Computed values

HISS gives zirconium-site aluminum in monoclinic O2Zr (net spin moment: 1 μB for charge 0, 0 μB for charge -1) (remark: the same atoms are lower as another defect; the carrier changes its orbital on the way; the host also self-traps holes; such barriers missed their lab check, and real ones can be far lower) a Marcus hole-capture barrier, q = -1 of 0.00 eV.